Simulation summary

Formula; Symmetry; Method; Square of the largest thickness-shear coupling factor k [%]; Maximum e31,f [C/m²]; Energy harvesting figure of merit in the optimum orientation [GPa]
VWSe₂S₂; P6̄m2; r²SCAN+U+rVV10 and HSE06; 0.3; 0.21; 0.3
Be2SnSiAs4; I-4; DFT-r2SCAN; 0.2; 0.11; 0.1
NaSb₃F₁₀; P6₃; DFT-r2SCAN; 8.5; 0.14; 0.31
CdAl₄As₄S; R3m; DFT-r2SCAN; 0.0; 0.07; 0.1
indium monosulfide (InS); P6̄m2; r²SCAN+rVV10 and r²SCAN; 0.0; 0.02; 0
silver chromium diselenide (AgCrSe₂); R3m; r²SCAN and PBEsol+U; 0.3; 0.21; 0.2
Ba₃Ti₂O₇; Fmm2; DFT-r2SCAN; 53.8; 4.38; 29.1
sulvanite-type copper niobium selenide; -; DFT-r2SCAN; 1.0; 0.14; 0.3
4H-zinc sulfide; -; DFT-r2SCAN; 0.5; 0.16; 0.3
bismuth oxide (Bi₂O₃); P4̄2₁c; DFT-r2SCAN; 1.9; 0.47; 0.6
Ag₂HgSiTeS₃; Cm; r²SCAN+rVV10 and r²SCAN; 8.8; 0.67; 3.1
barium nitridoborate (Ba₃B₂N₄); P2₁2₁2₁; DFT-r2SCAN; 1.2; 0.24; 0.42